intermetallic Ba6PtAu2Zn (space group R3), neutral missing Au atom (next to 1 Zn), vs. pure elements, 30 atoms/cell by PET-OMat-S (machine-learned potential) -> formation energy E_f 1.4 eV
rubidium cobalt iodide Rb2CoI4 (space group P2_1/m), neutral missing Rb atom (11-fold site), vs. pure elements, 28 atoms/cell by GGA-PBEsol -> formation energy E_f 3.2 eV